First-principles data

compound  case  method  remark  result
unsupported (101) nanosheet comprising 4 cationic layers of orthorhombic Pca21-Hf0.5Zr0.5O2  polar axis c, Hf and Zr in alternate planes, with 1 × (F⁻ added on the positive face and O replaced by F on the negative face) per 37 Å² cell  HSE06 on r2SCAN+rVV10 geometries  not checked against measurements; the k-mesh can miss a band edge  IP of the P+ surface 7.73 eV; ionization energy of the negative polar surface 8.69 eV; EA (positive polar face) 2.37 eV; electron affinity of the negative polar surface 3.33 eV; theoretical E_g (counting any surface states) 5.4 eV
unsupported (101) nanosheet comprising 8 cationic layers of orthorhombic Pca21-HfO2  polar axis c, with 1 × (O replaced by 2 F) on each face per 36 Å² cell  one-shot HSE06 on r2SCAN+rVV10 orbitals and geometries  this method missed its lab check; it may have no barrier to the lower form; only metastable; the k-mesh can miss a band edge  ionization energy (IE) from the bulk VBM at the face with positive polarization charge 8.19 eV; IP (bulk VBM, P⁻ surface) 10.54 eV
free-standing ZrO2 slab (parent phase: monoclinic P21/c, orientation: (111), cation layers: 5)  at +1.5% biaxial strain, bare  r2SCAN+rVV10  the same calculation in HSE06 missed its lab check; the k-mesh can miss a band edge  IE from the bulk valence band edge (two-face mean) 7.08 eV